First-principles data

With rev-vdW-DF2, we obtain for the band of the symmetric C-H stretch of CH2 bonded to C and Ir (one mode per cell) at the reacting site after the step Ru(EtCp)2 → C14H17Ru* + H* (Ru(EtCp)2 dissociates at a C-H bond of an ethyl's CH3) on bare (111)-oriented Ir (computational cell 1.0 nm² in area) (remark: the product may have lower forms) a mean length of the stretching bonds of 1.105 Å.

Calculations on the band of the antisymmetric C-H stretch of CH2 bonded to two C (one mode per cell) at the reacting site after the step N-H* + Ru(EtCp)(dmpd) → N-Ru(EtCp)* + Hdmpd (dmpd = 2,4-dimethylpentadienyl) on β-Si3N4(0001) (NH2: 6.0 nm⁻², NH: 6.0 nm⁻²) (computational cell 1.5 nm² in area) with r2SCAN+rVV10 (remark: the product may have lower forms) yield a mean length of the stretching bonds of 1.097 Å and a Cartesian force constant between the bond's two atoms (along the bond) of 28.5 eV/Å².

With rev-vdW-DF2, we obtain for the band of the antisymmetric C-H stretch of CH3 bonded to Al (10 modes per cell) at the reacting site after the step O-SiMe3* + Al2Me6 → O-Al2Me5* + SiMe4 (earlier: SiMe3(NMe2) binds at O-H and loses NMe2 as HNMe2) on hydroxylated α-Al2O3(0001) surface with 15.3 bridging OH groups per nm² (computational cell 1.4 nm² in area) (remark: the product may have lower forms) a mean length of the stretching bonds of 1.105 Å.

Calculations on the band of the Si-O stretch of OH bonded to Si (mixed with the bend of OH bonded to Si; motion of the slab's own bonds; one mode per cell) at the reacting site before the step Hf-O-H* + Ti(OMe)4 → Hf-O-Ti(OMe)3* + MeOH (earlier: HfCl4 binds at O-H and loses Cl as HCl, then H2O replaces the grafted group's Cl with OH, releasing HCl (three times)) on α-cristobalite SiO2(101) with 4.9 single silanols per nm² (1.6 nm² cell) with r2SCAN+rVV10 yield a mean length of the stretching bonds of 1.614 Å, a Cartesian force constant between the bond's two atoms (along the bond) of 28.0 eV/Å² and a share of the named motion in the band of 48 %.